Computed values

Formula & Case & Functional & Remark & Log10 of the rate constant of crossing the barrier in s⁻¹ (from the adsorbed state, 300 °C) & Log10 of the rate constant of crossing the barrier in s⁻¹ (from the adsorbed state, 400 °C) \\
\hline
OH-terminated α-cristobalite SiO2(101) with 4.9 OH nm⁻² as single silanols & reaction O-Si(OEt)3* + H2O2 → O-Si(OEt)2(OOH)* + EtOH (co-reactant's ligand exchange; following O-H* + Si(OEt)4 → O-Si(OEt)3* + EtOH; the grafted Si is bonded to one O of the surface), cell area 1.63 nm² & transition-state theory on HSE06-D3(BJ)//r2SCAN+rVV10 & r2SCAN+rVV10 missed its lab check on barriers; a lower path may exist & 1.6 & 3.2 \\